the gas-phase ion-pair formation e⁻ + Sb(SiMe3)Cl2 → SbCl2⁻ + SiMe3⁺ + e⁻ by ωB97M-V//ωB97X-D3(BJ) (remark: not checked against measurements; a ground state's spin is unsure) → thermochemical threshold E_th(0 K) 6.77 eV
N-adsorbed Ir(100) (θ = 0.9 N/nm², initially adsorbate-free surface), surface area of 1.18 nm² per cell by RPBE//r2SCAN+rVV10 (remark: r2SCAN+rVV10 missed its lab check on level shifts) → work function 5.40 eV, change in work function from the unmodified surface 0.00 eV